DFT-r2SCAN gives S at the Σ19 (331) symmetric tilt boundary about the [1-10] axis in fcc Cu (substitutional at the most open Cu site, one solute per 1.11 nm²) (remark: this method missed its lab check) a segregation energy ΔE_seg from a bulk Cu substitutional site (negative if bound) of -0.60 eV.